the aqueous oxidation of the Ge-Si bond of Ge(OH)F2-SiH3 (a cluster model of SiGe) by H2O2, 3 further explicit waters, etchant at 1 mol/L, multistep oxidation by ωB97M-V/SMD//B3LYP-D4 (remark: this method missed its lab check; probably too high, as this functional overestimates saddles with a long O-O bond) -> Gibbs energy of the fifth transition state relative to the separated reactants (Ge-O forms, O-O breaks and 3 H transfers, 25 °C) 43.8 kJ/mol
breaking of the Si-O bond in a cluster model of SiO2, SiF3-OSi(OH)3, on reaction with H3PO4 in the aqueous phase, 1 M etchant, 4 more waters treated explicitly, associative channel by PBE0-D3(BJ)/SMD//B3LYP-D4 (remark: this method missed its lab check; the vibrations don't confirm a saddle) -> Gibbs free energy at 25 °C of the fifth transition structure (breaking Si–O bond) referenced to the infinitely separated reactants 42.1 kJ mol⁻¹
Si(NH2)F2-N(SiH3)2 + HO2⁻ (O-O intact) in aqueous solution, Si-N bond cleavage (silicon nitride cluster model), 1 M etchant, 3 more waters treated explicitly, associative channel by ωB97M-V/C-PCM//B3LYP-D4 (remark: this method missed its lab check) -> Gibbs energy of the hydrogen-transfer transition state TS5 referenced to infinitely separated reactants at 25 °C -12.8 kJ mol⁻¹, Gibbs free energy at 25 °C of adduct intermediate Int5 referenced to the infinitely separated reactants -14.1 kJ mol⁻¹, Gibbs free energy of TS6 (Si-N bond cleavage) relative to the separated reactants at 25 °C -4.2 kJ mol⁻¹, relative Gibbs energy of the post-reaction complex (25 °C, separated reactants as zero) -74.8 kJ mol⁻¹